free-standing (001) slab of polar orthorhombic (Pca21) ZrO<sub>2</sub> with 6 cation layers, c-axis polarization, (1×2) surface cell, passivated with 2 OH⁻ at the positive polar face and 2 H⁺ at the negative polar face, 1 La on Zr sites plus 1 H interstitials in a 53 Å² cell, dopants in the top cation layer at the positive polar face
functional: one-shot HSE06 on r²SCAN+rVV10 orbitals and geometries
remark: the same calculation in r2SCAN+rVV10 missed its lab check; includes a rearrangement of a face with the dopants in the middle
segregation energy relative to the film center (negative if favorable): -1.599 eV per La